C12H16OSe2 [P-1, #2] by r2SCAN+rVV10 => calculated band gap 3.04 eV